{"formula": "rearranged form of bare monoclinic HfO2(001), then modified (O replaced by 2 F: 11.4 per nm²)", "case": "recoil ejection of HfF from the surface, kick along the outward normal to the group HfF as a whole with ligands that it shared with its neighbours, which has 3 Hf-O, 3 Hf-F and 1 F-Hf bonds to the surface and whose Hf lies 1.41 Å below the highest atom, 1.06 nm² cell at 0 K", "xc": "r2SCAN molecular dynamics", "remark": "not checked against measurements; may be off, as the trajectory didn't conserve energy well", "estimated residual outward kinetic energy of HfF4 after escape, for a recoil energy of 22.13 eV [eV]": 1.13}